Ge3C (P-4m2)
functional: OFR2
remark: doubtful: it includes the strain energy of another functional's geometry
mixing enthalpy (reference states: Ge and C, both in space group Fd-3m): 484.8 meV atom⁻¹

MgInGa4S8 (F-43m), -3% uniaxial strain along [111], other dimensions held
functional: r2SCAN
remark: without LO-TO splitting
maximum zone-center phonon frequency (no LO-TO splitting): 399 cm-1